Calculated properties

compound & symmetry & system & functional & theoretical smallest direct gap [eV] \\
\hline
(11-20)-oriented ordered HgS0.5Te0.5 surface & No. 160 & 4.3 Å slab & PBE+D3 & 1.310 \\
(100)-oriented ordered Ge0.5Si0.5O2 surface & No. 4 & 13.2 Å slab & RPBE & 1.389 \\
TiGeO4 & No. 14 & - & HSE06 & 3.220 \\
(110)-oriented CaC2-I surface & No. 139 & 10.8 Å slab & HSE06@PBE & 3.113 \\